Simulation summary

| Formula | Method | Remark | Ea along the proposed path (from separately adsorbed reactants) [eV] |
|---|---|---|---|
| reaction between surface-bound AlCl and H that leaves Al and HCl adsorbed on the (321) plane of molybdenum | r2SCAN+rVV10//rev-vdW-DF2 | the same calculation in rev-vdW-DF2 missed its lab check; no saddle, and the path may rise further; the top lies below the separated reactants or products | 2.09 |